| Formula | Space group | Case | Method | Remark | Result |
|---|---|---|---|---|---|
| YLuO3(11-20) | R3c, #161 | 5.7 Å thick film | GGA-PBEsol | - | electron affinity (EA) 2.07 eV |
| Ti3MoPt | Cmcm, #63 | - | PET-MAD-S 1.6 (machine-learned potential) | - | bulk elastic modulus 152 GPa |
| Mo2AlN | P6_3/mmc, #194 | neutral antisite Al on the Mo sublattice (Al_Mo), supercell size: 32 atoms | r²SCAN | - | average outward displacement of the defect's nearest neighbors 0.008 Å; maximum host-atom displacement 0.049 Å |
| K2LiInAs2 | Cmce | (110) surface, 9.9 Å film | HSEsol | - | theoretical min. direct gap 1.371 eV |
| Ti2TaNbMo12 | I4/mmm, #139 | - | PET-MAD-S 1.6 (machine-learned potential) | - | average volume per atom 15.9 Å3/atom |
| Nb5TaGe4 | P4/m | - | GGA-PBEsol | doubtful: the average over energy may be far from the value at the Fermi level itself, and can even change the other way | average DOS within approximately ±0.4 eV of the Fermi level 0.570 states/eV per atom |
| TiNiGe(010) | Pnma, #62 | 7.4 Å thick film | r²SCAN | - | theoretical VBM–CBM gap 0.00 eV |
| Mg3CdSn2O8 | C2/m | Sb substituting for Sn, 1 in 4 | r²SCAN | doubtful | substitutional energy 2.15 eV |
| Fr2NaFeCl6(110) | Fm-3m, #225 | 11.0 Å thick film | GGA-PBEsol | - | surface energy per unit area 0.21 J/m2 |
| Ba2Mg3AlGe4 | P-4m2, #115 | - | r2SCAN+D3(BJ)-ATM+SOC | - | average DOS within approximately ±0.4 eV of the Fermi level 0.173 states/eV per atom |
| SrCaAg2As2 | P-3m1, #164 | - | r²SCAN | - | average volume per atom 23.6 Å3/atom |
| 16H polytype of cadmium iodide | P6_3mc, #186 | sheet, 1L nanosheet | HSE12s | - | electron affinity (EA) 3.59 eV |